First-principles data

DFT-PBEsol run on Ti4TaRu3Al2 in P4mm, no. 99, neutral Ti vacancy (V_Ti) (site 4 of 4), supercell size: 40 atoms finished: average DOS within approximately ±0.4 eV of the Fermi level = 0.787 states/eV per atom
HISS run on Hf2TiSiGe in Pmc2_1, no. 26 finished: average DOS within approximately ±0.4 eV of the Fermi level = 0.522 states/eV per atom, mixing energy relative to Hf2TiSi2 and Hf2TiGe2 in the P4/mbm structure = 0.617 meV/atom
DFT-HSE06 run on Ti3Ta2NbRu6 in P4mm, no. 99, neutral Ru on the Ti site (Ru_Ti) (site 3 of 3), supercell size: 24 atoms finished: average DOS within approximately ±0.4 eV of the Fermi level = 0.523 states/eV per atom
HSE06+D3(BJ) run on NbMoSe4 in Pmma, no. 51 finished: average DOS within approximately ±0.4 eV of the Fermi level = 0.352 states/eV per atom
DFT-r2SCAN run on Ti3NbN4 in Pm-3m, no. 221 finished: average DOS within approximately ±0.4 eV of the Fermi level = 0.438 states/eV per atom
DFT-r2SCAN run on CoNiCu2 in P3m1, no. 156, Pd-for-Co substitution (Pd_Co), dopant: Pd, 25% finished: average DOS within approximately ±0.4 eV of the Fermi level = 0.719 states/eV per atom, spin polarisation near the Fermi level = -51.81 %, net spin magnetic moment per cell = 8.035 μB, maximum site-projected spin moment = 2.014 μB
DFT (LDA) run on α-SnO, Mo-for-Sn substitution (Mo_Sn), site fraction 1/16 finished: average DOS within approximately ±0.4 eV of the Fermi level = 0.151 states/eV per atom, spin polarisation near the Fermi level = 32.59 %, net spin magnetic moment per cell = 3.255 μB
DFT-HSE06 run on RuNi4Si10 in C2/m, no. 12 finished: average DOS within approximately ±0.4 eV of the Fermi level = 0.190 states/eV per atom
OFR2 run on PtAu4 in I4/m, no. 87, neutral Pt self-interstitial (Pt_i), supercell size: 30 atoms finished: average DOS within approximately ±0.4 eV of the Fermi level = 0.415 states/eV per atom
rev-vdW-DF2 run on NbPd2 in Immm, no. 71, Cd-for-Pd substitution (Cd_Pd), site fraction 1/18 finished: average DOS within approximately ±0.4 eV of the Fermi level = 0.606 states/eV per atom
HISS run on Zr5Te6 in P-3m1 finished: average DOS within approximately ±0.4 eV of the Fermi level = 0.397 states/eV per atom
mBEEF run on Sn2S3Te in P3m1, no. 156, Se-for-S substitution (Se_S) (site 3 of 6), site fraction 1/18 finished: average DOS within approximately ±0.4 eV of the Fermi level = 0.219 states/eV per atom
r2SCAN+rVV10 run on LaPtAs in P6_3/mmc, no. 194, neutral Pt on the As site (Pt_As), supercell size: 36 atoms finished: average DOS within approximately ±0.4 eV of the Fermi level = 0.275 states/eV per atom
DFT-HSE06 run on Zr13V2Ni12Al3 in P1, no. 1, closely spaced impurity pair finished: average DOS within approximately ±0.4 eV of the Fermi level = 0.539 states/eV per atom, spin polarisation near the Fermi level = -1.79 %, net spin magnetic moment per cell = 4.441 μB, maximum site-projected spin moment = 2.620 μB
DFT-HSE06 run on NbWCN in Cm, neutral W vacancy (site 2 of 2), 24-atom cell finished: average DOS within approximately ±0.4 eV of the Fermi level = 0.215 states/eV per atom
OFR2 run on SrTiPt2Al in I-4m2, no. 119, Hg-for-Al substitution (Hg_Al), site fraction 1/5 finished: average DOS within approximately ±0.4 eV of the Fermi level = 0.887 states/eV per atom
r2SCAN+SOC run on Pt2B in Fddd, no. 70 finished: average DOS within approximately ±0.4 eV of the Fermi level = 0.289 states/eV per atom
DFT-PBEsol run on RuFeSi in Cmcm, no. 63, Co-for-Fe substitution (Co_Fe), dopant: Co, 8.33% finished: average DOS within approximately ±0.4 eV of the Fermi level = 0.911 states/eV per atom, spin polarisation near the Fermi level = -20.37 %, net spin magnetic moment per cell = 23.05 μB, maximum site-projected spin moment = 1.838 μB
DFT-r2SCAN run on WMoC2 in Imm2, no. 44, Si-for-C substitution (Si_C) (next to 4 Mo and 2 W), site fraction 1/16 finished: average DOS within approximately ±0.4 eV of the Fermi level = 0.208 states/eV per atom
r2SCAN+D3(BJ)-ATM run on Ti5InGa2 in I4/mcm, no. 140 finished: average DOS within approximately ±0.4 eV of the Fermi level = 1.178 states/eV per atom
DFT-HSE06 run on Zr3V2C5 in R-3m, no. 166, neutral Zr vacancy (Vac_Zr) (site 1 of 2), supercell size: 40 atoms finished: average DOS within approximately ±0.4 eV of the Fermi level = 0.273 states/eV per atom
r2SCAN+rVV10 run on Pd2In in Pnma, no. 62, Au-for-Pd substitution (Au_Pd) (site 1 of 2), site fraction 1/16 finished: average DOS within approximately ±0.4 eV of the Fermi level = 0.349 states/eV per atom
BEEF-vdW run on ZrNi6Ge6 in P-31m, no. 162, neutral Ge vacancy (V_Ge) (site 2 of 3), supercell size: 39 atoms finished: average DOS within approximately ±0.4 eV of the Fermi level = 0.688 states/eV per atom
DFT (LDA) run on CaMg6Cu6 in P6/mmm, no. 191, neutral Mg vacancy (V_Mg) (15-fold site), supercell size: 39 atoms finished: average DOS within approximately ±0.4 eV of the Fermi level = 0.436 states/eV per atom
DFT-r2SCAN run on V6CrOs4Ru in Imm2, no. 44 finished: average DOS within approximately ±0.4 eV of the Fermi level = 1.020 states/eV per atom, Voigt–Reuss–Hill shear modulus = 135.4 GPa, E_VRH = 352.3 GPa, mixing energy relative to V6CrRu5 and V6CrOs5 in the Immm structure = -6.236 meV/atom, ν (Hill average) = 0.301, aggregate compressional wave velocity V_P = 6.112 km s⁻¹
HISS run on NbMoSe3Te in P-3m1, no. 164, Cl-for-Te substitution (Cl_Te), site fraction 1/6 finished: average DOS within approximately ±0.4 eV of the Fermi level = 0.306 states/eV per atom
optB88-vdW run on IrO2 in P4_2/mnm, no. 136, Pt-for-Ir substitution (Pt_Ir), site fraction 1/8 finished: average DOS within approximately ±0.4 eV of the Fermi level = 0.472 states/eV per atom
N12 run on Sn2Si7C in R3m, no. 160, O-for-C substitution (O_C), site fraction 1/4 finished: average DOS within approximately ±0.4 eV of the Fermi level = 0.111 states/eV per atom
optB88-vdW run on A15 Cr3Ir, Co-for-Ir substitution (Co_Ir), dopant: Co, 25% finished: average DOS within approximately ±0.4 eV of the Fermi level = 1.370 states/eV per atom
DFT-HSE06 run on Ca2AgGa6Sn in P-4m2, no. 115, neutral Ga self-interstitial (Ga_i), supercell size: 30 atoms finished: average DOS within approximately ±0.4 eV of the Fermi level = 0.275 states/eV per atom
optPBE-vdW run on LaHf2Pd9 in P4/mmm, neutral Hf-on-Pd antisite (site 3 of 4), 24-atom cell finished: average DOS within approximately ±0.4 eV of the Fermi level = 0.422 states/eV per atom
HISS run on Au5Cu6Zn in Immm, no. 71 finished: average DOS within approximately ±0.4 eV of the Fermi level = 0.222 states/eV per atom